Q: What does r2SCAN give for InY2Zn(110) surface in Fm-3m, #225 (film 12.8 angstroms in thickness)?
A: The E_vac − E_F is 3.74 eV.

Task: estimate the HISS result for the (100) surface of CaNi2In2 in I4/mmm (8.6 Å film).
Answer: E_vac − E_F 3.94 eV

Q: What does r2SCAN give for a 2D slab of PdTe8TiZr2 in Pm, #6 (1-layer)?
A: The E_vac − E_F is 4.77 eV.

Task: estimate the HSE06 result for B2Pt3(10-10) surface in R-3c, #167 (film 3.4 angstroms in thickness).
Answer: E_vac − E_F 5.11 eV

Q: What does MVS give for CoInRhSc(110) surface in F-43m, #216 (film 8.8 angstroms in thickness)?
A: The E_vac − E_F is 4.15 eV.

Q: What does HSE06 give for FeIr2Pd(11-20) surface in R-3m, #166 (film 4.0 angstroms in thickness) (remark: doubtful)?
A: The E_vac − E_F is 4.38 eV.

Task: estimate the HSE06 result for AgTi3(100) surface in P4/nmm, #129 (film 5.7 angstroms in thickness) (remark: doubtful: the cells may differ in a second way, such as a distortion that only some of them made, so their differences needn't come from the stated change).
Answer: E_vac − E_F 3.67 eV

Task: estimate the r2SCAN+SOC result for the (100) surface of BaPt2Zn2 in I4/mmm (10.8 Å film).
Answer: E_vac − E_F 3.36 eV